DFT results

r2SCAN-D4//ωB97X-D3(BJ) predicts that gaseous Ru(CO)2(PMe3) (name: dicarbonyl(trimethylphosphine)ruthenium) has a singlet–triplet electronic energy gap (E$_T$ − E$_S$) of 0.25 eV.
PBE0-D3(BJ)//ωB97X-D3(BJ) gives gaseous Ir(CO)(PH3)⁺ (singlet, cation of: carbonyl(phosphine)iridium) a singlet–triplet electronic energy gap (E$_T$ − E$_S$) of 0.41 eV.